Simulation summary

- Ga vacancy near the Al$_{2}$O$_{3}$/Ga-terminated GaAs(001) interface, 0.1 Å into the GaAs from interface 1, the upper cation-terminated (001) face of GaAs against Al2O3, at a site bonded to 2 As + 3 O: r²SCAN (remark: one site in one model; one charge is only metastable; includes a wider rearrangement of the stack; the defect moves or rebonds away from this site; not converged with the cell's size; the same calculation in HSE06 missed its lab check) transition level above valence band of GaAs (+1/-1) -0.04 eV